(100)-(2×1) Si0.5Ge0.5 with one F on each dimer atom, etch step (*Si)2GeF2 + F2(g) → (*Si)GeF3 + *SiF (F2 breaking the Ge-Si back bond; once the site has reacted with 1 F2), site with one Ge atom initially bonded to two F (1.72, 1.77 Å) and two Si (2.39, 2.40 Å), 1.22 nm² surface cell | r2SCAN+rVV10 (remark: not checked against measurements; one random arrangement of the alloy) | reaction energy (from the separated reactants to the product) -6.64 eV | reaction energy (from the separated reactants to the product, at the best site found) -6.91 eV
Al(CH3)3Br* + MoO2Br* → Al(CH3)2Br* + MoO2(CH3)Br* on Mo(321) | rev-vdW-DF2 (remark: this method puts whole depositions too far uphill) | reaction energy (each species adsorbed separately) -0.85 eV
the reaction TiCl3* → TiCl2* + Cl* on Si/Ti-terminated C54-TiSi2(131) (axes a < b < c) | rev-vdW-DF2 (remark: this method puts whole depositions too far uphill) | reaction energy (each species adsorbed separately) -0.17 eV
CH2CCCHCHCH* → CH2CCCHCHC* + H* on Al/Ir-terminated IrAl(110) | RPBE//rev-vdW-DF2 (remark: not checked against measurements) | reaction energy (each species adsorbed separately) 0.11 eV
amorphous Al2O3 with 7.2 OH per nm², reaction O-[C5H15N2Si]* + MoO2Cl2 → O-MoO2Cl* + [C5H15N2Si]Cl at a full inhibitor layer of tris(dimethylamino)(methyl)silane (bound by SiMe(NMe2)3 + H* → SiC5H15N2* + C2H7N; 1.8 per nm²), less one molecule per cell,, 1.11 nm² cell | rev-vdW-DF2//r2SCAN+rVV10 (remark: not checked against measurements; one patch of a glass that a learned potential made; the slab has a lower form) | reaction energy (from the separated reactants to the adsorbed products) -0.36 eV | reaction energy (from the separated reactants to the separated products) 0.31 eV
the reaction TiF* → Ti* + F* on Si/Ti-terminated Ti5Si3(0001) | rev-vdW-DF2 (remark: this method puts whole depositions too far uphill; the program warned about an electronic state) | reaction energy (each species adsorbed separately) -0.30 eV
glassy Si3N4, reaction Si-N + H2 → Si-H + H-N of one molecule with one Si-N bond, 3 typical bonds, averaged | rev-vdW-DF2 on r2SCAN+rVV10 geometries (remark: the same calculation in r2SCAN+rVV10 missed its lab check on reaction energies; a learned potential made the glass; many such bonds gave no path; at some sites the attacked bond doesn't fully break) | reaction energy (from the free gas and the empty glass, negative if favourable) 1.25 eV
amorphous Ta2O5 with 4.7×10¹⁴ OH/cm², reaction Ru(tmm)(CO)3 → Ru(tmm)(CO)2* + CO (Ru(tmm)(CO)3 = tricarbonyl(trimethylenemethane)ruthenium) at a full inhibitor layer of ethanol (bound by EtOH + OH* → C2H5O* + H2O; 4.7 per nm²), less one molecule per cell,, surface cell area 1.27 nm² | rev-vdW-DF2//r2SCAN+rVV10 (remark: not checked against measurements; one patch of a glass that a learned potential made; the slab has a lower form) | reaction energy (from the separated reactants to the adsorbed products) 1.41 eV | reaction energy (from the separated reactants to the separated products) 1.54 eV
glassy ZrSiO4, reaction Zr-O + H2O → Zr-OH + H-O of one molecule with one Zr-O bond, one bond selected for low product energy, r = 2.02 Å, CN(attacked Zr) = 6 O, CN(leaving O) = 3 Zr, angles to the bond at the leaving atom 92° and 159° | PBE0-D3(BJ) on r2SCAN+rVV10 geometries (remark: the same calculation in r2SCAN+rVV10 missed its lab check on reaction energies; a learned potential made the glass; other bonds change too; the search is unsure in glasses with a metal; the attacked bond doesn't fully break) | reaction energy (from the free gas and the empty glass, negative if favourable) -1.47 eV
reaction CoCp(CO)* → Co(Cp)* + CO* on Co/Si-terminated CoSi(100) | rev-vdW-DF2 (remark: this method puts whole depositions too far uphill) | reaction energy (each species adsorbed separately) -0.64 eV
SiOCH model surface of methylated a-SiO2 (2.8 Si-CH3/nm², 1.4 OH/nm²), reaction O-H* + HfCp(OMe)3 → O-Hf(OMe)3* + CpH (HfCp(OMe)3 = (cyclopentadienyl)trimethoxohafnium), surface cell area 1.45 nm² | optB88-vdW//r2SCAN+rVV10 (remark: not checked against measurements; one patch of a glass that a learned potential made; the slab may have a lower form) | reaction energy (from the separated reactants to the adsorbed products) -0.95 eV | reaction energy (from the separated reactants to the separated products) -0.52 eV | reaction energy (from the separated reactants to the separated products, with the surface annealed) -0.93 eV | desorption energy of the gaseous product 0.43 eV
reaction Al(C2H5)* → Al* + C2H5* on Al-terminated θ-CuAl2(001) | RPBE//rev-vdW-DF2 (remark: this method puts whole depositions too far uphill) | reaction energy (each species adsorbed separately) -0.16 eV
Ta–ligand bond scission (Ta(HN(CH3)2)(NH)* → Ta(NH)* + HN(CH3)2*) on the N termination of ε-TaN(10-11) | rev-vdW-DF2 (remark: this method puts whole depositions too far uphill) | reaction energy (each species adsorbed separately) -0.22 eV
the reaction Al(CH3)2Cl2* + RuCl(CO)3* → Ru(CH3)Cl(CO)3* + Al(CH3)Cl2* on Al-terminated RuAl(100) | rev-vdW-DF2 (remark: this method puts whole depositions too far uphill) | reaction energy (each species adsorbed separately) 0.75 eV
Cu2O(100) with 5.6 bridging OH per nm² (a model of copper's native oxide), reaction O-H* + MoCl5 → O-MoCl4* + HCl at a full inhibitor layer of acetic acid (bound by AcOH + OH* → C2H3O2* + H2O; 5.6 per nm²), less one molecule per cell,, 1.43 nm² cell | rev-vdW-DF2//r2SCAN+rVV10 (remark: not checked against measurements; the separated products may be too high) | reaction energy (from the separated reactants to the separated products) -0.52 eV
CHNCH* dissociation into HCN* and CH* on the Al/Co-terminated CoAl(110) surface | RPBE//rev-vdW-DF2 (remark: not checked against measurements) | reaction energy (each species adsorbed separately) -1.33 eV
clean silicon (001) 2×1 surface under an equibiaxial in-plane strain of −3.0%, reaction In (adatom) + Si (top layer) → In (top layer) + Si (adatom) (an adatom's exchange into the top layer), 2.22 nm² supercell | rev-vdW-DF2//r2SCAN+rVV10 (remark: not checked against measurements; its electronic state is in doubt) | reaction energy (to the product, at the best site found) 0.93 eV
WOF3* → WOF2* + F* on the Si-terminated tetragonal WSi2(112) surface | RPBE//rev-vdW-DF2 (remark: this method puts whole depositions too far uphill) | reaction energy (each species adsorbed separately) -0.44 eV
amorphous La2Si2O7, reaction Si-O + H2O → Si-OH + H-O of one molecule with one Si-O bond, mean over 3 typical bonds | r2SCAN+rVV10 (remark: this method missed its lab check on reaction energies; a learned potential made the glass; the search is unsure in glasses with a metal; at some sites the attacked bond doesn't fully break) | reaction energy (from the free gas and the empty glass, negative if favourable) 0.28 eV
AlH2F* → AlHF* + H* on Al/Rh-terminated RhAl(110) | optB88-vdW//rev-vdW-DF2 (remark: this method puts whole depositions too far uphill; a bond is so stretched that an adsorbate may be little more than its pieces) | reaction energy (each species adsorbed separately) -0.16 eV
MoO(NH3)(OH)* rearrangement to MoO(H2O)(NH2)* over Mo/N-terminated β-Mo2N(001) | rev-vdW-DF2 (remark: this method puts whole depositions too far uphill) | reaction energy (each species adsorbed separately) 0.44 eV
Si(100)-(2×1), with one H on each dimer atom, reaction Si-H* + SiH3Cl → Si-SiH2Cl* + H2, 1.18 nm² cell | r2SCAN+rVV10 (remark: not checked against measurements) | reaction energy (from the separated reactants to the adsorbed products) -0.27 eV | reaction energy (from the separated reactants to the separated products) -0.22 eV | desorption energy of the gaseous product 0.05 eV
the reaction cyclo[C(C)CCCHCHCH]* → CCCHCHCHCC* on Ru(10-15) | r2SCAN+rVV10//rev-vdW-DF2 (remark: not checked against measurements) | reaction energy (each species adsorbed separately) 0.17 eV
the reaction Hf(NH2)Cl* → HfCl* + NH2* on Hf/N-terminated HfN(100) | rev-vdW-DF2 (remark: this method puts whole depositions too far uphill; the program warned about an electronic state) | reaction energy (each species adsorbed separately) 1.48 eV